Simulation summary

We ran HSE06 ΔSCF on r2SCAN geometries on the Y-Zn pair (YAl–ZnAl) in wurtzite aluminum nitride (charge -1, atom: Zn with 4 N at 2.01 to 2.02 Å, part of the defect) (remark: such values missed their lab check, which had only other elements) and found that its Zn 2p core-level binding energy shift relative to substitutional Zn on the Al site in charge state -1 is 0.08 eV.

We ran HSE06 ΔSCF on r2SCAN geometries on a Zn atom (neighbours O at 1.94, 2.02 and 2.06 Å; H at 1.74 Å; nearest metal Zn at 2.75 Å; 1.74 Å from the defect) at an O vacancy holding one H (charge -1; as H on metal; the missing O was bonded to 1 In and 3 Zn; nearest metals Zn at 1.9 Å, Zn at 2.1 Å, Zn at 2.1 Å, In at 2.2 Å and Zn at 3.1 Å) in amorphous In-Zn oxide (In:Zn = 1:3) (remark: not checked against measurements; a learned potential made the glass; it may ionize in a larger cell; metals trap two of the electrons, and in HSE06 such forms are almost never as stable as charge +1; without the cell's charged background, about 0.2 eV higher per unit of positive charge) and found that its Zn 2p BE shift vs. mean Zn BE of the defect-free film is 0.10 eV.

We ran LAK ΔSCF on r2SCAN geometries on a Zn atom (neighbours O at 1.91, 2.23 and 2.26 Å; H at 1.73 Å; nearest metal Ga at 2.91 Å; 1.73 Å from the defect) at an O vacancy holding two H (charge 0; as two H on metals; the missing O was bonded to 1 In, 1 Ga and 1 Zn; nearest metals Zn at 2.1 Å, Ga at 2.2 Å, In at 2.6 Å, Ga at 2.8 Å and Zn at 3.1 Å) in a-InGaZnO (In:Ga:Zn = 1:4:1) (remark: not checked against measurements; a learned potential made the glass) and found that its Zn 2p BE shift vs. mean Zn BE of the defect-free film is 0.55 eV.

We ran LAK ΔSCF on r2SCAN geometries on a Zn atom (with a share of the trapped electrons; neighbours O at 2.03, 2.09 and 2.11 Å; nearest metal Zn at 2.42 Å; 4.84 Å from the defect) at an O vacancy holding one H (charge -1; as H on metal; the missing O was bonded to 3 In and 2 Zn; nearest metals In at 1.8 Å, Zn at 2.1 Å, In at 2.3 Å, In at 2.8 Å and Zn at 2.9 Å) in non-crystalline In-Zn oxide of metal composition In:Zn = 1:2 (remark: not checked against measurements; a learned potential made the glass; it may ionize in a larger cell; metals trap two of the electrons, and in HSE06 such forms are almost never as stable as charge +1; without the cell's charged background, about 0.2 eV higher per unit of positive charge) and found that its Zn 2p BE shift vs. mean Zn BE of the defect-free film is 0.05 eV.

When a Zn atom (with a share of the trapped electrons; neighbours O at 1.92, 2.07 and 2.34 Å; nearest metal In at 2.53 Å; 4.04 Å from the defect) at interstitial H (charge -1; as a hydroxyl; nearest metals Zn at 2.3 Å, Zn at 2.4 Å, Ga at 2.6 Å, Zn at 2.8 Å and Ga at 3.1 Å) in amorphous In-Ga-Zn oxide (In:Ga:Zn = 1:2:1) is calculated with LAK ΔSCF on r2SCAN geometries (remark: not checked against measurements; a learned potential made the glass; metals trap two of the electrons, and in HSE06 such forms are almost never as stable as charge +1; without the cell's charged background, about 0.2 eV higher per unit of positive charge), the Zn 2p BE shift vs. mean Zn BE of the defect-free film is 0.15 eV.

We ran r2SCAN ΔSCF on a Zn atom (neighbours O at 1.91, 1.93, 1.99 and 2.01 Å; nearest metal Zn at 2.95 Å; 3.49 Å from the defect) at an O vacancy (charge +2; the missing O was bonded to 2 In and 2 Zn; nearest metals Zn at 1.8 Å, In at 2.6 Å, Zn at 2.6 Å, In at 2.7 Å and In at 3.4 Å) in amorphous In-Ga-Zn oxide (In:Ga:Zn = 2:1:3) (remark: not checked against measurements; a learned potential made the glass; includes a lasting rearrangement of the glass; without the cell's charged background, about 0.2 eV higher per unit of positive charge) and found that its Zn 2p BE shift vs. mean Zn BE of the defect-free film is -0.53 eV.

When a Zn atom (with a share of the trapped electrons; neighbours O at 2.00, 2.03 and 2.03 Å; nearest metal Ga at 2.36 Å; 2.88 Å from the defect) at interstitial H (charge -1; as a hydroxyl; nearest metals Ga at 2.5 Å, Ga at 2.6 Å, Zn at 2.6 Å, Zn at 2.9 Å and Zn at 3.4 Å) in non-crystalline Ga-Zn oxide of metal composition Ga:Zn = 1:1 is calculated with LAK ΔSCF on r2SCAN geometries (remark: not checked against measurements; a learned potential made the glass; metals trap two of the electrons; includes a lasting rearrangement of the glass; without the cell's charged background, about 0.2 eV higher per unit of positive charge), the Zn 2p BE shift vs. mean Zn BE of the defect-free film is -0.34 eV.

When a metal with a share of the trapped electrons at interstitial H (charge -1; with two electrons trapped on metals) in non-crystalline In-Zn oxide of metal composition In:Zn = 1:5 is calculated with r2SCAN ΔSCF (remark: not checked against measurements; a learned potential made the glass; without the cell's charged background, about 0.2 eV higher per unit of positive charge; most sites may ionize in a larger cell; some sites include a lasting rearrangement of the glass; most sites are probably less stable than at charge +1), the Zn 2p binding energy minus its mean value in the defect-free film (averaged over 30 Zn sites) is 0.02 eV, the min. ΔBE(Zn 2p) (30 Zn sites, vs. mean Zn BE of the defect-free film) is -0.41 eV, the highest zinc 2p binding-energy shift among the 30 sites occupied by zinc, with that element's mean in the defect-free film taken as zero is 0.73 eV, the ΔEB(Zn 2p) relative to the Zn average in the defect-free film (mean of the 6 sites coordinated to 2 O) is 0.40 eV and the ΔEB(Zn 2p) relative to the Zn average in the defect-free film (mean of the 24 sites coordinated to 3 O) is -0.08 eV.

When a Zn atom (neighbours O at 1.81, 1.84 and 2.04 Å; nearest metal Zn at 2.79 Å; 2.12 Å from the defect) at an O vacancy (charge +2; the missing O was bonded to 1 Ga and 3 Zn; nearest metals Zn at 2.1 Å, Zn at 2.3 Å, Zn at 2.5 Å, Ga at 3.1 Å and Zn at 3.3 Å) in non-crystalline Ga-Zn oxide of metal composition Ga:Zn = 1:2 is calculated with HSE06 ΔSCF on r2SCAN geometries (remark: not checked against measurements; a learned potential made the glass; includes a lasting rearrangement of the glass; without the cell's charged background, about 0.2 eV higher per unit of positive charge), the Zn 2p BE shift vs. mean Zn BE of the defect-free film is 0.80 eV.

When a Zn atom (neighbours O at 1.87, 1.95 and 2.16 Å; H at 1.60 Å; nearest metal Zn at 2.61 Å; 1.6 Å from the defect) at an O vacancy holding two H (charge 0; as two H on metals; the missing O was bonded to 1 In and 2 Zn; nearest metals Zn at 2.0 Å, In at 2.1 Å, Zn at 2.3 Å, In at 3.4 Å and In at 3.4 Å) in amorphous In-Zn oxide (In:Zn = 2:1) is calculated with r2SCAN ΔSCF (remark: not checked against measurements; a learned potential made the glass), the Zn 2p BE shift vs. mean Zn BE of the defect-free film is 0.35 eV.

When the nearest metal to an H on metal at interstitial H (charge -1) in amorphous InGaZnO4 cooled from the melt at 3 K/ps is calculated with LAK ΔSCF on r2SCAN geometries (remark: not checked against measurements; a learned potential made the glass; without the cell's charged background, about 0.2 eV higher per unit of positive charge; some sites include a lasting rearrangement of the glass; most sites probably have a lower form), the site-averaged zinc 2p core-electron binding energy shift (ΔCEBE) for the 6 sites bonded to 4 oxygen and 1 hydrogen atoms, relative to the zinc mean in the defect-free film is -0.04 eV.

When the In-Zn pair (InGa–ZnGa) in beta-gallia (No. 12) (charge -1, on the Ga site with 6 O at 1.94 to 2.07 Å, atom: Zn with 6 O at 1.99 to 2.24 Å, part of the defect) is calculated with PBEsol ΔSCF on r2SCAN geometries (remark: such values missed their lab check, which had only other elements), the Zn 2p core-level binding energy shift relative to substitutional Zn on the Ga site in charge state -1 is 0.02 eV.

When a Zn atom (with a share of the trapped electrons; neighbours O at 1.96 and 2.06 Å; nearest metal Zn at 2.51 Å; 1.87 Å from the defect) at an O vacancy with one H 2.1 Å away (charge -1; as H on metal; the missing O was bonded to 1 In and 3 Zn; the metals nearest to the vacant site are Zn at 1.6 Å, Zn at 1.9 Å, In at 2.0 Å, Zn at 2.7 Å and Zn at 3.3 Å) in a-InGaZnO (In:Ga:Zn = 3:1:1) is calculated with HSE06 ΔSCF on r2SCAN geometries (remark: not checked against measurements; a learned potential made the glass; it may ionize in a larger cell; metals trap two of the electrons, and in HSE06 such forms are almost never as stable as charge +1; without the cell's charged background, about 0.2 eV higher per unit of positive charge), the Zn 2p BE shift vs. mean Zn BE of the defect-free film is 0.22 eV.

We ran LAK ΔSCF on r2SCAN geometries on a Zn atom (neighbours O at 1.81, 1.89 and 2.01 Å; nearest metal Zn at 2.70 Å; 2.38 Å from the defect) at an O vacancy (charge +2; the missing O was bonded to 4 Zn; nearest metals Zn at 2.4 Å, Zn at 2.8 Å, Zn at 3.0 Å, Zn at 3.1 Å and Ga at 3.6 Å) in amorphous In-Ga-Zn oxide (In:Ga:Zn = 1:3:6) (remark: not checked against measurements; a learned potential made the glass; includes a lasting rearrangement of the glass; without the cell's charged background, about 0.2 eV higher per unit of positive charge) and found that its Zn 2p BE shift vs. mean Zn BE of the defect-free film is 1.34 eV.

When a Zn atom (neighbours O at 2.02, 2.07, 2.09, 2.09 and 2.31 Å; nearest metal Zn at 2.79 Å) in a-InGaZnO (In:Ga:Zn = 1:1:2) (defect-free, melt-quenched sample 8) is calculated with HSE06 ΔSCF on r2SCAN geometries (remark: not checked against measurements; a learned potential made the glass), the Zn 2p BE shift vs. mean Zn BE of the defect-free film is 0.16 eV.

When a Zn atom (with a share of the trapped electrons; neighbours O at 1.99, 2.10 and 2.35 Å; nearest metal Ga at 2.37 Å; 3.24 Å from the defect) at an O vacancy holding one H (charge -1; as H on metal; the missing O was bonded to 2 Ga and 2 Zn; nearest metals Ga at 1.6 Å, Ga at 2.1 Å, Zn at 2.4 Å, Zn at 3.3 Å and Zn at 3.4 Å) in non-crystalline Ga-Zn oxide of metal composition Ga:Zn = 2:1 is calculated with LAK ΔSCF on r2SCAN geometries (remark: not checked against measurements; a learned potential made the glass; metals trap two of the electrons; includes a lasting rearrangement of the glass; without the cell's charged background, about 0.2 eV higher per unit of positive charge), the Zn 2p BE shift vs. mean Zn BE of the defect-free film is 0.10 eV.